First-principles data

Pd2Li3H (space group P-3m1)
functional: DFT-r2SCAN
r2SCAN product λ⟨ω²⟩ of EPC constant and mean square phonon frequency: 100 meV²
ω_log (r2SCAN): 17.4 meV
thermodynamic critical field H_c at 0 K: 0 mT

LaRu2CP (space group Cmcm)
functional: DFT-r2SCAN
r2SCAN product λ⟨ω²⟩ of EPC constant and mean square phonon frequency: 341 meV²
ω_log (r2SCAN): 23.4 meV

Zn2AuRh (space group P4/mmm)
functional: DFT-r2SCAN
r2SCAN product λ⟨ω²⟩ of EPC constant and mean square phonon frequency: 37 meV²
ω_log (r2SCAN): 13.1 meV

Ca2C (space group P4/mmm)
functional: DFT-r2SCAN
r2SCAN product λ⟨ω²⟩ of EPC constant and mean square phonon frequency: 305 meV²
ω_log (r2SCAN): 19.4 meV
thermodynamic critical field H_c at 0 K: 0 mT